A surface Si atom (bonded to 2 Co and Si, and to O of the adsorbate; 0.1 Å above the adsorbate-free surface's top heavy atom) beside adsorbed atomic O on clean Si-Co-Si trilayer-terminated CoSi₂(111) (surface coverage 0.91 nm⁻²) was studied in r2SCAN+rVV10 (remark: a bond of the surface opens), where its Si–Co bond length equals 2.21 Å, its r(Si-Si) equals 2.56 Å and its r(Si_surf–O_ads) equals 1.71 Å.